DFT results

Ba-Cu-Sn compound BaCu2Sn (R-3m, #166), using the BaAu2Sn cell parameters by PBEsol → ρλ along the c-axis 61.65 10⁻¹⁶ Ω m²
Zn-Au-Cu compound Zn4AuCu (P4/mmm, #123) by r²SCAN → ρλ along the c-axis 14.98 10⁻¹⁶ Ω m²
Cu5In (P-6m2) by r²SCAN → ρλ along the c-axis 9.960 10⁻¹⁶ Ω m²
calcium lutetium aluminum oxide CaLu2AlO (P4/mmm, #123), using the CaY2AlO cell parameters by PBEsol → ρλ along the c-axis 21.81 10⁻¹⁶ Ω m²
AsLa2Pd2Si (P-6m2, #187) by r²SCAN → ρλ along the c-axis 491.8 10⁻¹⁶ Ω m²
La-Au-Ga compound LaAuGa3 (I4mm, #107) by r²SCAN → ρλ along the c-axis 23.89 10⁻¹⁶ Ω m²
scandium copper carbide Sc2Cu2C (R-3m, #166) by r²SCAN → ρλ along the c-axis 19.68 10⁻¹⁶ Ω m²
Y-Mo compound YMo5 (P4/mmm, #123) by PBEsol → ρλ along the c-axis 18.28 10⁻¹⁶ Ω m²
strontium yttrium ruthenium germanide SrYRu2Ge2 (P4mm, #99) by r²SCAN → ρλ along the c-axis 26.49 10⁻¹⁶ Ω m²
lanthanum gold silicide LaAuSi2 (R-3m, #166), using the LaRhSi2 cell parameters by r²SCAN → ρλ along the c-axis 89.34 10⁻¹⁶ Ω m²
Pt-Al compound Pt3Al (P-6m2, #187) by PBEsol → ρλ along the c-axis 17.31 10⁻¹⁶ Ω m²
In2Al (P4/mmm) by r²SCAN → ρλ along the c-axis 7.864 10⁻¹⁶ Ω m²
Cu-Ag compound CuAg (P4/nmm, #129) by r²SCAN → ρλ along the c-axis 9.559 10⁻¹⁶ Ω m²
Cu-Sn compound Cu2Sn (P4/nmm, #129) by PBEsol → ρλ along the c-axis 9.591 10⁻¹⁶ Ω m²
Pd-Zn-In compound PdZnIn4 (P4/mmm, #123) by r²SCAN → ρλ along the c-axis 11.53 10⁻¹⁶ Ω m²
B4MoSi (P6/mmm, #191) by r²SCAN → ρλ along the c-axis 8.722 10⁻¹⁶ Ω m²
MgCdCu (P4/nmm) by r²SCAN → ρλ along the c-axis 10.91 10⁻¹⁶ Ω m²
Sr-Au-Sn compound SrAuSn (P63/mmc, #194), using the BaAuSn cell parameters by PBEsol → ρλ along the c-axis 27.02 10⁻¹⁶ Ω m²
Ca-Hf-Ir compound CaHf2Ir2 (I4/mmm, #139), using the CaNb2Ir2 cell parameters by r²SCAN → ρλ along the c-axis 10.57 10⁻¹⁶ Ω m²
Mg-Au compound Mg5Au (P4/mmm, #123) by r²SCAN → ρλ along the c-axis 11.05 10⁻¹⁶ Ω m²
AlB2-type hafnium diboride by PBEsol → ρλ along the c-axis 23.92 10⁻¹⁶ Ω m²
HfNiSn (P63/mmc) by r²SCAN → ρλ along the c-axis 4.245 10⁻¹⁶ Ω m²
Sr-Ca-Ag compound SrCaAg2 (P4/mmm, #123) by optB88-vdW → ρλ along the c-axis 11.81 10⁻¹⁶ Ω m²
Ti-Ta-Mo-Ru compound TiTaMoRu3 (P3m1, #156) by PBEsol → ρλ along the c-axis 8.622 10⁻¹⁶ Ω m²